DFT results

Task: estimate the GGA-PBEsol result for V₂IrC (R3m, no. 160).
Answer: lowest optical phonon frequency at Γ (imaginary shown as negative) 117.4 1/cm

Q: What does LDA give for chalcopyrite MgSiAs2 (I-42d)?
A: The lowest optical phonon frequency at Γ (imaginary shown as negative) is 72.49 1/cm.